elpasolite AlLiK2F6, element: Li, hole: whole by r²SCAN, with a whole hole → Li K-edge E0 (first inflection, FCH) 62.10 eV, Li K-edge first-peak energy with a full core hole 62.50 eV, cross-section σ at the first lithium K-edge NEXAFS peak with a full 1s hole 26.70 Mb, Li K-edge XANES main peak position with a full core hole 62.50 eV